First-principles data

According to r2SCAN+rVV10, the orthorhombic BaTiO₃(100)/tetragonal LaCuOS(001) interface has a work per unit area to separate the interface into two free surfaces of 1.67 J/m², a minimum atom–atom distance between film and substrate of 1.91 angstrom and an interface dipole Δ of 0.541 eV.
According to r2SCAN+rVV10 with HSE06 band edges, tetragonal CoPt(001) on monoclinic YTaO₄(001) (remark: this method failed a lab check: a barrier's change between two metals on one substrate) has an Ec − EF at the interface of 1.37 eV and an EF − Ev at the interface of 4.27 eV.